First-principles data

[PET-OMat-S (machine-learned potential)] NiRu3Co4 (C222): arithmetic mean of the Voigt and Reuss shear moduli = 116.3 GPa, Hill-averaged Young's modulus = 285.8 GPa, VRH Poisson's ratio = 0.229, aggregate compressional wave velocity VP = 5.631 km/s, S-wave velocity of the polycrystalline material = 3.339 km/s, ΘD (elastic) = 482.3 K
[SCAN] Rb2Ga2SiGe (P-6m2), (0001) biaxial strain, ε = +1%: cell volume per atom = 30 Å3/atom
[LDA] Re2MoS5Te (P3m1) (remark: doubtful: it includes the strain energy of another functional's geometry): E_f = -0.5 eV per atom
[PBEsol] MgScGaO4 (Imma): lowest optical phonon frequency at Γ (imaginary shown as negative) = 145.4 cm-1, average high-frequency dielectric constant = 4.062, orientation-averaged phonon thermal conductivity at room temperature = 26.02 W/mK, isotopically pure lattice thermal conductivity κ_pure at room temperature, averaged over x, y and z = 26.27 W/mK, direction-averaged n(0) = 2.016
[HSE06] Ge2Si (I-4m2), under +3% shear between [001] and [110]: computed minimum direct band gap = 0.956 eV
[r2SCAN+SOC] Mg2TiAl (P4/mmm), in the unit cell of Mg2TiSn: near-Fermi-level density of states (DOS, window half-width ≈ 0.2 eV) = 0.579 states/eV per atom
[HSE06] Mg2Pd2Sn (Immm): lowest optical phonon frequency at Γ (imaginary shown as negative) = 48.33 cm-1
[HISS] SnRuGe (F-43m): computed bandgap energy = 0.0 eV